First-principles data

Sr3Pd3Ga8 (Immm, No. 71) was studied in r²SCAN, where its intraband plasma frequency equals 3.53 eV, its root mean square (RMS) electron velocity on the Fermi surface equals 6.18 ×10⁵ m/s, its ρ0λ product equals 25.5 ×10⁻¹⁶ Ω m², its smallest intraband plasma frequency equals 3.24 eV, its largest principal plasma frequency equals 4.00 eV and its ρλ product along the best axis equals 18.3 ×10⁻¹⁶ Ω m².
C4H9N3O2 (P21/c, No. 14) was studied in r²SCAN+rVV10, where its shortest H–N distance equals 1.02 Å, its shortest C–H distance equals 1.09 Å, its shortest C–O distance equals 1.25 Å and its shortest C–N distance equals 1.33 Å.
Ru2CrSi (P4/mmm, No. 123) was studied in r²SCAN, where its magnetization M equals 0.0 Bohr magnetons per atom.
Within r²SCAN, YNiGaAl3 (Cmcm, No. 63) is found to have a CIELAB lightness L* of 79, an a* coordinate in CIELAB color space of 0.00, a yellowness (b*) of -1 and a chroma C* of 1.
CsNaSn2Br6 (R3, No. 146) was studied in r²SCAN+rVV10, where its in-plane (ab) electron effective mass equals 0.89 m_0 and its effective mass of electrons along the crystallographic c axis equals 0.40 m_0.
Within r²SCAN+rVV10, NaLaCdBr6 (P-31c, No. 163) is found to have a formation energy per atom of -1.7 eV/atom.
Within r²SCAN+U, CdNiGe2O6 (C2/c) is found to have a CBM effective mass of 0.31 m_0.
Within r²SCAN, Mg14SiBi (Amm2, No. 38) is found to have an intraband plasma frequency of 5.19 eV, a root mean square (RMS) electron velocity on the Fermi surface of 7.97 ×10⁵ m/s, a ρ0λ product of 15.5 ×10⁻¹⁶ Ω m², a smallest intraband plasma frequency of 4.99 eV, a largest principal plasma frequency of 5.34 eV and a ρλ product along the best axis of 14.6 ×10⁻¹⁶ Ω m².
Within r²SCAN, La2Ni4PdP3 (P-4m2, No. 115) is found to have a volume-normalized absorption cross section of a small nanosphere in water (400–700 nm) of 17 μm²/μm³ and a volume-normalized absorption cross section of a small nanosphere in water (700–1350 nm) of 5.8 μm²/μm³.
Within r²SCAN, Fe4Pd5Cu (P4/mmm, No. 123) is found to have a magnetisation μ0M of 1.22 T and a spin polarization at EF of -61 %.
Ba3CaRhO6 (R-3c) was studied in HSE06, where its theoretical smallest direct band-gap energy Eg,dir equals 1.52 eV.
Mn6O11F (Amm2, No. 38) was studied in r²SCAN+U, where its formation energy per atom equals -1.9 eV/atom.
Sr7W4O19 (C2/m, No. 12) was studied in r²SCAN+SOC, where its r2SCAN Eg w/ SOC equals 3.17 eV.
GdCuOTe (P4/nmm, No. 129) was studied in r²SCAN, where its CBM effective mass equals 1.60 m_0.
Within r²SCAN, Zr3O (P6322) is found to have a D(EF) of 0.69 per eV per atom.
Within r²SCAN+rVV10, KScGeSe3 (P21/m, No. 11) is found to have a modulus of the scandium nuclear quadrupole coupling e²Qq/h of 1.83 MHz, a highest-frequency Sc NQR line of 0.388 MHz, a Ge-site Vzz of -7.48 ×10²¹ V/m², a germanium electric field gradient (EFG) asymmetry parameter of 0.37, a modulus of the germanium nuclear quadrupole coupling e²Qq/h of 35.4 MHz and a highest-frequency Ge NQR line of 5.84 MHz.